First-principles data

- trigonal CNbV [P3m1], neutral missing niobium atom (site 1 of 3), 36-atom cell, from the pure elements: DFT-PBEsol E_f 4.6 eV
- Ga2In2P3As [Cmm2]: PET-OMat-S+D3(BJ) (machine-learned potential) average volume per atom 23 Å3/atom